DFT results

WC run on PtCu₃ in Pmmm, No. 47 finished: density of states within about 0.2 eV of the Fermi energy = 0.364 states/eV per atom, average v_F = 6.567 10⁵ m/s